DFT results

Crystal & Symmetry & Functional & Result & measured \\
\hline
Ba2Ni5O10Br2 & P-1 & r2SCAN+rVV10 & volume 16.9 Å³ per atom & - \\
Gd-Hg compound GdHg3 & Pm-3m & r²SCAN & volume 24.4 Å³ per atom & - \\
RuI3 (ruthenium(III) iodide) & Pmmn & r2SCAN+rVV10 & formation energy -0.14 eV per atom & RuI3 (phase not stated): formation enthalpy = -65.7 kJ/mol (298 K) \\
MnPCl7 & P63 & r2SCAN+U & net magnetic moment 0.00 μB per atom & - \\